Computed values

compound  space group  system  method  result
(100)-oriented UBaTe4 surface  No. 12  6.1 Å film  PBEsol  DOS near E_F (about ±0.2 eV) 1.217 states/eV per atom; spin polarization near E_F 90.59 %; maximum local spin moment 2.170 μ_B
Au2Ag2SnBi  I4mm  -  SG4  DOS near E_F (about ±0.2 eV) 0.336 states/eV per atom
InZnAgPd  No. 216  -  r²SCAN  DOS near E_F (about ±0.2 eV) 0.268 states/eV per atom; Fermi velocity averaged over the Fermi surface 13.05 10⁵ m/s
(100)-oriented InAu4 surface  No. 87  13.2 Å film  r²SCAN  DOS near E_F (about ±0.2 eV) 0.268 states/eV per atom
(010)-oriented Al4Mg2Sr3 surface  No. 12  9.6 Å film  HISS  DOS near E_F (about ±0.2 eV) 0.412 states/eV per atom
Ru2TaGe  -  thin (100)-oriented layer, about 8 Å thick (on the ordered crystal's own axes), with Os for the outermost Ru  HSE12  DOS near E_F (about ±0.2 eV) 0.426 states/eV per atom
Nb3W4  R-3m  (0001) surface, 12.9 Å film  PBEsol  DOS near E_F (about ±0.2 eV) 0.734 states/eV per atom
Ru3Ta  No. 194  -  r²SCAN+D3(BJ)-ATM  DOS near E_F (about ±0.2 eV) 1.129 states/eV per atom